{"compound": "cubic boron monoarsenide", "space_group": "F4̄3m, cubic", "system": "Ni replacing B", "method": "DFT-HSE06", "Ni–As nearest-neighbour bond length for charge +1 [angstrom]": 2.18, "Ni dopant offset from the lattice site at q = +1 [angstrom]": 0.23, "Ni–As nearest-neighbour bond length for charge 0 [angstrom]": 2.19, "Ni dopant offset from the lattice site at q = 0 [angstrom]": 0.16, "Ni–As nearest-neighbour bond length for charge -1 [angstrom]": 2.18, "Ni dopant offset from the lattice site at q = -1 [angstrom]": 0.15}
{"compound": "zincblende indium(III) arsenide", "space_group": "F4̄3m, cubic", "system": "Ni replacing In", "method": "DD-RSH-CAM", "remark": "this charge state isn't settled", "Ni–As nearest-neighbour bond length for charge -1 [angstrom]": 2.49, "Ni dopant offset from the lattice site at q = -1 [angstrom]": 0.06}